Computed values

Calculations on polar orthorhombic (Pca21) ZrO2 with Y on 6.25% of the cation sites and compensating vacancies on 1.56% of the O sites ((111) film at +2% biaxial strain, one quasi-random Zr30Y2O63 cell) with r²SCAN+rVV10 yield an ECN of Y of 6.4, a d_mean(Y), bond length of 2.278 Å, an ECN of Zr of 6.5, a d_mean(Zr), bond length of 2.151 Å, an ECN of O of 3.3 and a d_mean(O), bond length of 2.157 Å.